Simulation summary

Ca2Pd2In (space group #15) | r2SCAN | average volume change per H atom added: 2.8 Å^3
GdCo2 (space group #227) | r2SCAN | average volume change per H atom added: 3.0 Å^3